- bare molybdenum(110), reaction Ta(NtBu)(NMe2)3 → C10H26N4Ta* + H* (by C-H scission; Ta(NtBu)(NMe2)3 = (tert-butylimido)tris(dimethylamido)tantalum) at a full inhibitor layer of (dimethylamino)trimethylsilane (bound by SiMe3(NMe2) → SiC5H14N* + ½ H2; 2.0 per nm²), slab cell with a surface area of 1.54 nm²: r2SCAN+rVV10 Bader atomic charge of the Mo atom taking part in the reaction, at the transition state 0.16 e, Bader atomic charge of the C atom taking part in the reaction, at the transition state 0.29 e, Bader atomic charge of the H atom taking part in the reaction, at the transition state -0.31 e
- amorphous HfO2 with 6.7 F per nm², tricarbonyl(trimethylenemethane)ruthenium adsorbed on a full inhibitor layer of aniline (bound by aniline → aniline*; 3.3 per nm²), less one molecule per cell,, 1.19 nm² cell, gas at 10 Pa: transition-state theory on HSE06-D3(BJ)//r2SCAN+rVV10 (remark: not checked against measurements; one patch of a glass that a learned potential made; the slab has a lower form; with estimated vibrations) log10 θ_mol,eq (fractional, non-reactive) at 250 °C -6.9
- bare ruthenium(0001), reaction MoO2(acac)2 → MoO2(acac)* + acac* (MoO2(acac)2 = bis(acetylacetonato)dioxomolybdenum), slab cell with a surface area of 1.57 nm²: rev-vdW-DF2//r2SCAN+rVV10 (remark: r2SCAN+rVV10 missed its lab check on barriers; a bond of the adsorbed molecule is much longer than in the gas; a higher saddle may lie on the way; an unconfirmed saddle) transition-state energy relative to the adsorbed state 0.56 eV
- β-Si3N4(0001) with 6.0 Cl and 6.0 NH per nm², bis(cyclopentadienyl)ruthenium adsorbed, 1.50 nm² cell: ωB97M-V//r2SCAN+rVV10 (remark: not checked against measurements) molecular adsorption energy (negative if bound) -0.52 eV
- TiN (100), bare, reaction [CH3O]* + Mo(CO)6 → [CH3O]Mo(CO)5* + CO at a full inhibitor layer of trimethoxy(phenyl)silane (bound by SiPh(OMe)3 → SiC8H11O2* + CH3O*; 1.1 per nm²), 1.78 nm² supercell, gas pressure 10 Pa: transition-state theory on rev-vdW-DF2//r2SCAN+rVV10 (remark: not checked against measurements; an unconfirmed saddle; with estimated vibrations) log10 of the rate constant from the adsorbed state in s⁻¹ at 250 °C -3.1
- AlN(0001), with NH2 on three in four of the top Al atoms and NH3 on the rest, carrying the product of N-H* + Ru(EtCp)(dmpd) → N-Ru(EtCp)* + Hdmpd, reaction Ru(EtCp)* + H2 → RuH* + EtCpH, slab cell with a surface area of 1.00 nm²: rev-vdW-DF2//r2SCAN+rVV10 (remark: not checked against measurements; the polar slab has an unscreened field; the precursor's own reaction is doubtful) E(adsorbed products) − E(separated reactants) 0.93 eV
- bare cubic TaN(100), distorted, reaction HfCp(OMe)3 → C8H13HfO3* + H* (by C-H scission, with the H going to the surface's N; HfCp(OMe)3 = (cyclopentadienyl)trimethoxohafnium), slab cell with a surface area of 1.54 nm²: optB88-vdW//r2SCAN+rVV10 (remark: not checked against measurements; a structure isn't fully relaxed; its electronic state is in doubt; the ideal slab's distortion is peculiar to this cell) annealed-surface reaction energy, separated reactants to adsorbed products -3.44 eV
- bare W(110), triethylaluminium adsorbed on a full inhibitor layer of aniline (bound by aniline → C6H6N* + ½ H2; 2.7 per nm²), 1.48 nm² cell: rev-vdW-DF2//r2SCAN+rVV10 (remark: not checked against measurements) molecular adsorption energy (negative if bound) -1.13 eV
- amorphous SiO2 surface with an OH density of 4.1 nm⁻², reaction O-H* + AlH3(NMe3) → O-AlH2(NMe3)* + H2 (AlH3(NMe3) = trihydrido(trimethylamine)aluminium) at a full inhibitor layer of (dimethylamino)trimethylsilane (bound by SiMe3(NMe2) + H* → SiC3H9* + C2H7N; 2.8 per nm²), less one molecule per cell,, 1.45 nm² supercell, gas pressure 10 Pa: transition-state theory on r2SCAN+rVV10 (remark: not checked against measurements; one patch of a glass that a learned potential made; the slab has a lower form; with estimated vibrations) log10 of the prefactor of the reaction from the adsorbed state in s⁻¹ at 250 °C 11.3, log10 of the rate constant from the adsorbed state in s⁻¹ at 250 °C 4.8
- bare Co(0001), reaction [C3H9O3Si]* + MoCl5 → Cl* + [C3H9O3Si]MoCl4* at a full inhibitor layer of trimethoxy(propyl)silane (bound by Si(nPr)(OMe)3 → SiC6H15O3* + ½ H2; 1.4 per nm²), less one molecule per cell,, 1.47 nm² cell, gas at 10 Pa: transition-state theory on rev-vdW-DF2//r2SCAN+rVV10 (remark: not checked against measurements; a higher saddle may lie on the way; an upper limit; its electronic state is in doubt; other bonds change too; with estimated vibrations) log10 of the net rate per site in s⁻¹ at 250 °C, ignoring competing reactions 4.1, log10 of the net rate per site in s⁻¹ at 400 °C, ignoring competing reactions 4.1, log10 of the net rate per site in s⁻¹ at 550 °C, ignoring competing reactions 4.0
- bare copper(111), reaction Ta(NMe2)5 → C10H29N5Ta* + H* (by C-H scission; Ta(NMe2)5 = pentakis(dimethylamido)tantalum) at a full inhibitor layer of aniline (bound by aniline → C6H6N* + ½ H2; 5.4 per nm²), less one molecule per cell,, 1.48 nm² supercell, gas pressure 10 Pa: transition-state theory on rev-vdW-DF2//r2SCAN+rVV10 (remark: not checked against measurements; from a constrained structure, not a true saddle; the final products' energy is unknown; with estimated vibrations) log10 of the net rate per site in s⁻¹ at 150 °C, ignoring competing reactions -39.3, log10 of the net rate per site in s⁻¹ at 250 °C, ignoring competing reactions -32.1, log10 of the net rate per site in s⁻¹ at 350 °C, ignoring competing reactions -27.2
- a-Si2N2O with NH2, OH and NH surface densities of 1.7, 3.4 and 3.4 nm⁻², tricarbonyl(2,3-dimethylbutadiene)ruthenium adsorbed, slab cell with a surface area of 1.18 nm²: transition-state theory on r2SCAN+rVV10 (remark: not checked against measurements; one patch of a glass that a learned potential made; the slab has a lower form) Arrhenius desorption activation energy of the intact molecule at 250 °C 0.73 eV, log10(ν_des / s⁻¹) for desorption of the intact molecule at 250 °C 18.7, log10(k_des/s⁻¹) for molecular desorption at 150 °C 10.0, log10(k_des/s⁻¹) for molecular desorption at 250 °C 11.7, log10(k_des/s⁻¹) for molecular desorption at 350 °C 12.8